DFT results

| formula | symmetry | case | experiment | functional | remark | result |
|---|---|---|---|---|---|---|
| RuBiO4 | P21/c | - | - | BEEF-vdW | - | density of states N(E) averaged over approximately E_F ± 0.4 eV 0.613 states/eV per atom |
| trigonal Hf₂ZrTaFe₈ | P3m1, No. 156 | Y on the Hf site (next to 12 Fe, 3 Hf and 1 Ta), 16.7% Y substitution | - | DFT-r2SCAN | - | density of states N(E) averaged over approximately E_F ± 0.4 eV 0.586 states/eV per atom; degree of spin polarisation around E_F 7.69 %; M_tot per cell 45.21 Bohr magnetons; maximum site-projected spin moment 2.586 Bohr magnetons |
| hexagonal CaTa₄O₁₁ | P6₃22, No. 182 | Zr on the Ta site (site 2 of 2), 1 of 8 replaced | - | DFT-r2SCAN | - | M_tot per cell 1 Bohr magnetons; maximum site-projected spin moment 0.410 Bohr magnetons |
| tetragonal UCu₂Si₂ (100) surface | I4/mmm, No. 139 | 7.8 Å thick | - | MACE-MPA-0 (machine-learned potential) | - | surface formation energy 1.69 J m-2 |
| tetragonal Ba₂Rh (101) surface | P4₂/mnm, No. 136 | 7.7 Å thick | - | MS-PBEl | - | calculated band-gap energy 0.00 eV |
| hexagonal Ta₂Co₃Si (10-10) surface | P6₃/mmc, No. 194 | 12.5 Å thick | - | DFT-HSE06 | doubtful: it includes the strain energy of another functional's geometry | surface formation energy 3.25 J m-2 |
| tetragonal CaRuFeSi₂ | I-4m2, No. 119 | Ni on the Fe site, 1 of 5 replaced | - | DFT-HSE06 | - | density of states N(E) averaged over approximately E_F ± 0.4 eV 0.273 states/eV per atom; degree of spin polarisation around E_F 8.36 %; M_tot per cell 9.945 Bohr magnetons; maximum site-projected spin moment 2.930 Bohr magnetons |
| cubic Ti₄P₃ | I-43d, No. 220 | As on the P site, 1 of 12 replaced | - | DFT-HSE06 | - | density of states N(E) averaged over approximately E_F ± 0.4 eV 0.510 states/eV per atom |
| VOF₃ | - | two-dimensional structure | - | DFT-HSE06 | - | VBM depth below vacuum 11.30 eV |
| orthorhombic Al₅PAsSb₃ (010) surface | Imm2, No. 44 | 8.4 Å thick | - | vdW-DF2 | doubtful: it includes the strain energy of another functional's geometry | surface formation energy 0.62 J m-2 |
| triclinic Mo₄SSe₃Te₄ | P1, No. 1 | neutral Te vacancy (site 4 of 4), 24-atom simulation cell, with respect to the elemental phases | - | rev-vdW-DF2 | doubtful: it includes the strain energy of another functional's geometry | formation enthalpy 1.91 eV |
| monoclinic Sc₈As₄S₃ | C2/m, No. 12 | - | - | rSCAN | - | density of states N(E) averaged over approximately E_F ± 0.4 eV 0.419 states/eV per atom |
| ceria (CeO₂) | - | (311) facet, 9.8 Å thick | CeO2 (Fm-3m): mean surface energy = 0.86 J/m² (surface enthalpy, hydrated surface, averaged over facets, calorimetry on nanoparticles) | HISS | doubtful: it includes the strain energy of another functional's geometry | surface formation energy 1.68 J m-2 |
| monoclinic NaLaNiWO₆ | P2₁/m, No. 11 | Mn on the Na site, 1 of 4 replaced | - | DFT-r2SCAN | - | M_tot per cell 12 Bohr magnetons; maximum site-projected spin moment 4.395 Bohr magnetons |
| orthorhombic La2CoO4 | Cmce | S substituting for O (6-fold site), 1 in 16 | - | DFT-PBEsol | doubtful | density of states N(E) averaged over approximately E_F ± 0.4 eV 0.336 states/eV per atom; degree of spin polarisation around E_F -48.62 %; M_tot per cell 5.801 Bohr magnetons |
| TaW3N4 | P-6m2 | - | - | DFT (LDA) | doubtful: it includes the strain energy of another functional's geometry | heat of formation -0.98 eV atom⁻¹ |
| CaYPt4Sn2 | P-6m2 | Au substituting for Pt (next to 3 Ca, 4 Pt, 3 Sn and 1 Y), 1 in 16 | - | DFT-PBEsol | - | energy of substitution 0.31 eV |
| SrIrSi | P213 | - | - | r2SCAN+D3(BJ) | - | density of states N(E) averaged over approximately E_F ± 0.4 eV 0.557 states/eV per atom |
| monoclinic CdC₂O₄ | P2₁/c, No. 14 | P on the C site, 1 of 8 replaced | - | r2SCAN+D3(BJ) | - | energy of substitution -0.29 eV |
| monoclinic Cu₂I₃ (010) surface | Cc, No. 9 | 6.1 Å thick | - | DFT-HSE06 | - | density of states N(E) averaged over approximately E_F ± 0.2 eV 1.059 states/eV per atom |
| TiNb5Mo6 | Immm | neutral Mo vacancy (next to 7 Nb and 1 Ti), 24-atom cell | - | DFT-r2SCAN | - | mean outward relaxation of the nearest neighbours around the defect -0.034 angstrom; largest host-atom relaxation distance 0.054 angstrom |
| YFBr₂ | - | Te on the Br site in a sheet, 1 of 18 replaced | - | DFT (LDA) | - | E_vac − E_CBM 6.05 eV |
| Ni3Au2CuSn2 | Pm | neutral Cu-on-Ni antisite (site 3 of 3), 32-atom cell | - | DFT-PBEsol | - | mean outward relaxation of the nearest neighbours around the defect 0.007 angstrom; largest host-atom relaxation distance 0.111 angstrom |
| Ti₂ZrMoTe₈ | - | two-dimensional structure | - | DFT-HSE06 | doubtful: this k-mesh is coarse for a metal | work function φ 5.10 eV |